First-principles data

[r2SCAN+rVV10] β-Si₃N₄(0001) surface with 6.0 NH₂ and 6.0 NH groups per nm², surface N atom (bonded to H and Si, and to Ti of the adsorbate; donating an H bond to N; 0.1 Å above the adsorbate-free surface's top heavy atom) beside the adsorbed product of the step N-H* + Ti(NMe2)4 → N-Ti(NMe2)3* + HNMe2, adsorbate coverage of 0.67 per nm² (remark: the product may have lower forms): bond distance R(N–H) = 1.02 angstrom, bond distance R(N–Si) = 1.72 angstrom, d(N–Ti_ads) = 1.93 angstrom, H···N distance as donor D in D–H···N = 2.14 angstrom